Computed values

At the r2SCAN level, monoclinic CaLaMgTaO$_6$ (Pc, #7) shows a ratio of bulk to shear moduli (K/G) of 1.83, a longitudinal wave velocity of 6.40 km s⁻¹, a shear-wave speed c$_s$ of 3.60 km s⁻¹, an average acoustic velocity of 4.01 km s⁻¹, a Debye temperature (Θ$_D$) of 516 K and a κ$_L$,min of 1.4 W/(m K). At the r2SCAN level, orthorhombic SrMgZn$_2$ (Pnma, #62) (remark: metallic, and in good metals electrons carry most of the heat) shows a ratio of bulk to shear moduli (K/G) of 2.13, a longitudinal wave velocity of 3.89 km s⁻¹, a shear-wave speed c$_s$ of 2.09 km s⁻¹, an average acoustic velocity of 2.34 km s⁻¹, a Debye temperature (Θ$_D$) of 239 K and a κ$_L$,min of 0.53 W/(m K). At the r2SCAN level, orthorhombic Pd$_4$CuGa (Cmmm, #65) (remark: metallic, and in good metals electrons carry most of the heat) shows a ratio of bulk to shear moduli (K/G) of 3.08, a longitudinal wave velocity of 4.78 km s⁻¹, a shear-wave speed c$_s$ of 2.28 km s⁻¹, an average acoustic velocity of 2.56 km s⁻¹, a Debye temperature (Θ$_D$) of 315 K and a κ$_L$,min of 0.89 W/(m K). At the r2SCAN level, TmAl2 (Fd-3m) (remark: metallic, and in good metals electrons carry most of the heat) shows a ratio of bulk to shear moduli (K/G) of 1.27, a longitudinal wave velocity of 5.39 km s⁻¹, a shear-wave speed c$_s$ of 3.34 km s⁻¹, an average acoustic velocity of 3.68 km s⁻¹, a Debye temperature (Θ$_D$) of 408 K and a κ$_L$,min of 0.93 W/(m K). Experiment gives TmAl2 (phase not stated) a Debye temperature of 230 K (4.2 K, Mossbauer recoil-free fraction). According to r2SCAN, orthorhombic SrFe$_2$AsN (Cmcm, #63) (remark: metallic, and in good metals electrons carry most of the heat) has a ratio of bulk to shear moduli (K/G) of 1.42, a longitudinal wave velocity of 5.53 km s⁻¹, a shear-wave speed c$_s$ of 3.33 km s⁻¹, an average acoustic velocity of 3.68 km s⁻¹, a Debye temperature (Θ$_D$) of 439 K and a κ$_L$,min of 1.1 W/(m K). According to r²SCAN+rVV10, orthorhombic La$_2$ZnP (Cmcm, #63) (remark: metallic, and in good metals electrons carry most of the heat) has a ratio of bulk to shear moduli (K/G) of 2.21, a longitudinal wave velocity of 4.15 km s⁻¹, a shear-wave speed c$_s$ of 2.20 km s⁻¹, an average acoustic velocity of 2.46 km s⁻¹, a Debye temperature (Θ$_D$) of 241 K and a κ$_L$,min of 0.52 W/(m K). According to r2SCAN, Hf2ZnB2 (Cmmm) (remark: metallic, and in good metals electrons carry most of the heat) has a ratio of bulk to shear moduli (K/G) of 1.26, a longitudinal wave velocity of 5.59 km s⁻¹, a shear-wave speed c$_s$ of 3.47 km s⁻¹, an average acoustic velocity of 3.83 km s⁻¹, a Debye temperature (Θ$_D$) of 485 K and a κ$_L$,min of 1.3 W/(m K). At the r2SCAN level, orthorhombic Sr$_3$Ni$_3$Si$_7$ (Amm2, #38) (remark: metallic, and in good metals electrons carry most of the heat) shows a ratio of bulk to shear moduli (K/G) of 1.56, a longitudinal wave velocity of 6.13 km s⁻¹, a shear-wave speed c$_s$ of 3.61 km s⁻¹, an average acoustic velocity of 4.00 km s⁻¹, a Debye temperature (Θ$_D$) of 456 K and a κ$_L$,min of 1.1 W/(m K). According to r²SCAN+U, trigonal CoU$_2$O$_6$ (P321, #150) has a ratio of bulk to shear moduli (K/G) of 2.63, a longitudinal wave velocity of 5.14 km s⁻¹, a shear-wave speed c$_s$ of 2.58 km s⁻¹, an average acoustic velocity of 2.89 km s⁻¹, a Debye temperature (Θ$_D$) of 362 K and a κ$_L$,min of 1.0 W/(m K). According to r²SCAN+rVV10, BiThTe (P4/nmm) (remark: metallic, and in good metals electrons carry most of the heat) has a ratio of bulk to shear moduli (K/G) of 2.30, a longitudinal wave velocity of 3.37 km s⁻¹, a shear-wave speed c$_s$ of 1.77 km s⁻¹, an average acoustic velocity of 1.98 km s⁻¹, a Debye temperature (Θ$_D$) of 187 K and a κ$_L$,min of 0.39 W/(m K). According to r2SCAN, tetragonal ordered Mg$_2$In$_{2.5}$Ga$_{0.5}$ (P4/mmm, #123) (remark: metallic, and in good metals electrons carry most of the heat) has a ratio of bulk to shear moduli (K/G) of 2.61, a longitudinal wave velocity of 3.65 km s⁻¹, a shear-wave speed c$_s$ of 1.84 km s⁻¹, an average acoustic velocity of 2.06 km s⁻¹, a Debye temperature (Θ$_D$) of 217 K and a κ$_L$,min of 0.51 W/(m K). At the r2SCAN level, orthorhombic NiCrTiS$_4$ (Imma, #74) (remark: metallic, and in good metals electrons carry most of the heat) shows a ratio of bulk to shear moduli (K/G) of 1.98, a longitudinal wave velocity of 6.08 km s⁻¹, a shear-wave speed c$_s$ of 3.34 km s⁻¹, an average acoustic velocity of 3.72 km s⁻¹, a Debye temperature (Θ$_D$) of 430 K and a κ$_L$,min of 1.1 W/(m K). According to r2SCAN, tetragonal YCu$_2$Ga$_2$ (P4/nmm, #129) (remark: metallic, and in good metals electrons carry most of the heat) has a ratio of bulk to shear moduli (K/G) of 2.55, a longitudinal wave velocity of 4.77 km s⁻¹, a shear-wave speed c$_s$ of 2.42 km s⁻¹, an average acoustic velocity of 2.71 km s⁻¹, a Debye temperature (Θ$_D$) of 316 K and a κ$_L$,min of 0.82 W/(m K). At the r2SCAN level, monoclinic Pb$_3$(SeO$_3$)$_2$I$_2$ (C2/c, #15) shows a ratio of bulk to shear moduli (K/G) of 1.50, a longitudinal wave velocity of 2.48 km s⁻¹, a shear-wave speed c$_s$ of 1.47 km s⁻¹, an average acoustic velocity of 1.63 km s⁻¹, a Debye temperature (Θ$_D$) of 173 K and a κ$_L$,min of 0.38 W/(m K). At the r2SCAN level, MgZr5Co6 (Immm) (remark: metallic, and in good metals electrons carry most of the heat) shows a ratio of bulk to shear moduli (K/G) of 1.76, a longitudinal wave velocity of 5.62 km s⁻¹, a shear-wave speed c$_s$ of 3.19 km s⁻¹, an average acoustic velocity of 3.55 km s⁻¹, a Debye temperature (Θ$_D$) of 419 K and a κ$_L$,min of 1.0 W/(m K). According to r2SCAN, tetragonal Ti$_8$Pd$_3$Ag (P4/mmm, #123) (remark: metallic, and in good metals electrons carry most of the heat) has a ratio of bulk to shear moduli (K/G) of 2.50, a longitudinal wave velocity of 5.62 km s⁻¹, a shear-wave speed c$_s$ of 2.87 km s⁻¹, an average acoustic velocity of 3.22 km s⁻¹, a Debye temperature (Θ$_D$) of 378 K and a κ$_L$,min of 0.99 W/(m K). At the r2SCAN level, orthorhombic ordered Ba$_{0.5}$Sr$_{0.5}$RhIn$_2$ (Amm2, #38) (remark: metallic, and in good metals electrons carry most of the heat) shows a ratio of bulk to shear moduli (K/G) of 2.00, a longitudinal wave velocity of 3.41 km s⁻¹, a shear-wave speed c$_s$ of 1.87 km s⁻¹, an average acoustic velocity of 2.08 km s⁻¹, a Debye temperature (Θ$_D$) of 212 K and a κ$_L$,min of 0.46 W/(m K). According to r2SCAN, orthorhombic Sc$_6$Ni$_5$Cu (Cmmm, #65) (remark: metallic, and in good metals electrons carry most of the heat) has a ratio of bulk to shear moduli (K/G) of 2.37, a longitudinal wave velocity of 5.67 km s⁻¹, a shear-wave speed c$_s$ of 2.95 km s⁻¹, an average acoustic velocity of 3.30 km s⁻¹, a Debye temperature (Θ$_D$) of 391 K and a κ$_L$,min of 1.0 W/(m K). According to r²SCAN+rVV10, triclinic C$_{11}$H$_6$ClMnO$_4$S (P$\bar{1}$, #2) has a ratio of bulk to shear moduli (K/G) of 1.95, a longitudinal wave velocity of 3.24 km s⁻¹, a shear-wave speed c$_s$ of 1.79 km s⁻¹, an average acoustic velocity of 1.99 km s⁻¹, a Debye temperature (Θ$_D$) of 257 K and a κ$_L$,min of 0.71 W/(m K). At the r2SCAN level, tetragonal TiCu$_5$Zn$_4$ (P4/mmm, #123) (remark: metallic, and in good metals electrons carry most of the heat) shows a ratio of bulk to shear moduli (K/G) of 3.29, a longitudinal wave velocity of 4.84 km s⁻¹, a shear-wave speed c$_s$ of 2.25 km s⁻¹, an average acoustic velocity of 2.54 km s⁻¹, a Debye temperature (Θ$_D$) of 323 K and a κ$_L$,min of 0.95 W/(m K). According to r2SCAN, monoclinic SmCoC$_2$ (Cc, #9) (remark: metallic, and in good metals electrons carry most of the heat) has a ratio of bulk to shear moduli (K/G) of 1.89, a longitudinal wave velocity of 6.24 km s⁻¹, a shear-wave speed c$_s$ of 3.47 km s⁻¹, an average acoustic velocity of 3.87 km s⁻¹, a Debye temperature (Θ$_D$) of 496 K and a κ$_L$,min of 1.4 W/(m K). At the r2SCAN level, cubic La$_6$Mg$_{23}$Si (Fm$\bar{3}$m, #225) (remark: metallic, and in good metals electrons carry most of the heat) shows a ratio of bulk to shear moduli (K/G) of 1.87, a longitudinal wave velocity of 4.76 km s⁻¹, a shear-wave speed c$_s$ of 2.66 km s⁻¹, an average acoustic velocity of 2.96 km s⁻¹, a Debye temperature (Θ$_D$) of 297 K and a κ$_L$,min of 0.63 W/(m K). According to r2SCAN, rhombohedral InBS$_2$ (R$\bar{3}$m, #166) has a ratio of bulk to shear moduli (K/G) of 1.80, a longitudinal wave velocity of 3.02 km s⁻¹, a shear-wave speed c$_s$ of 1.70 km s⁻¹, an average acoustic velocity of 1.90 km s⁻¹, a Debye temperature (Θ$_D$) of 205 K and a κ$_L$,min of 0.47 W/(m K). According to r²SCAN+rVV10, tetragonal ordered AgIn$_{0.5}$Ga$_{0.5}$Se$_2$ (I$\bar{4}$, #82) has a ratio of bulk to shear moduli (K/G) of 4.19, a longitudinal wave velocity of 3.60 km s⁻¹, a shear-wave speed c$_s$ of 1.53 km s⁻¹, an average acoustic velocity of 1.73 km s⁻¹, a Debye temperature (Θ$_D$) of 174 K and a κ$_L$,min of 0.42 W/(m K).